Computed values

β-Si3N4(0001) surface with 6.0 OH and 6.0 NH groups per nm², N atom (in C8H25N4Ti; bonded to 2 C and Ti; one of 3 alike) of reacted Ti(NMe2)4 (turned into C8H25N4Ti (with H from the slab, on O)), surface coverage 0.67 nm⁻² / PBEsol ΔSCF on r²SCAN+rVV10 geometries (remark: its lab check passed, but had no case like this; the surface is metastable, as it has a lower form; other products may be lower) / binding energy Eb of the nitrogen 1s level with respect to the vacuum level of the surface without adsorbates (calibrated to one measured line): 403.05 eV / XPS chemical shift of N 1s from the substrate component: 0.13 eV
hydroxyl-covered monoclinic HfO2(-111) with OH densities of 2.3 nm⁻² (terminal) and 2.3 nm⁻² (bridging), N atom (in C12H30N4W; bonded to C and W, and to Hf of the surface) of reacted W(NtBu)2(NMe2)2 (turned into C12H31N4OW (with OH from the slab, on Hf and O)), surface coverage 0.57 nm⁻² / r²SCAN ΔSCF on r²SCAN+rVV10 geometries (remark: its lab check passed, but had no case like this; other products may be lower) / binding energy Eb of the nitrogen 1s level with respect to the vacuum level of the surface without adsorbates (calibrated to one measured line): 401.75 eV